PBEsol on r²SCAN geometries predicts that an N vacancy (4.4 Å into the electrode from the electrode's outer plane; nearest its centre are Ta at 1.8 Å, Ta at 1.9 Å and Ta at 2.1 Å) in a stack of amorphous Al2O3 layer between (001)-oriented TaN electrodes with an additional 4.8 oxygen atoms per square nanometre (remark: atoms' shifts narrowly missed their lab check; one small model of the interface; the stack has a lower, rebuilt form) has an initial-state N 1s binding-energy shift caused by the defect (one atom 3.3 Å from the defect's centre, the 3rd highest in value of 3 sorts there) of -0.19 eV, an initial-state N 1s binding-energy shift caused by the defect (one atom 3.3 Å from the defect's centre, the 2nd highest in value of 3 sorts there) of 0.06 eV and an initial-state N 1s binding-energy shift caused by the defect (one atom 3.3 Å from the defect's centre, the highest in value of 3 sorts there) of 0.22 eV.